{"compound": "L21 VCo2Sn (1 1 0) surface", "system": "4.2 Å film", "method": "DFT-r2SCAN", "remark": "doubtful", "calculated bandgap [eV]": 0.00}
{"compound": "CdZnTe2", "space_group": "P3m1", "system": "neutral Te vacancy (next to 1 Cd and 3 Zn), 36-atom cell", "method": "DFT-r2SCAN", "calculated maximum gap around the Fermi energy [eV]": 1.160, "calculated E_gap (HOMO-LUMO) [eV]": 1.160}